DFT results

We ran SevenNet-l3i5 (machine-learned potential) on ordered Ge$_{0.375}$Si$_{0.625}$ (I$\bar{4}$2m) and found that its volume is 21.6 A^3/atom. We ran DFT (PBEsol) on Ba1 Cs2 S4 Sn2 (C2/m) and found that its volume is 32.3 A^3/atom. We ran DFT (PBEsol) on Gd1 Sn2 Zn1 (P4/nmm) and found that its volume is 22.7 A^3/atom. We ran HISS+SOC on BaPd2P4 (I4/mmm) and found that its volume is 19.7 A^3/atom.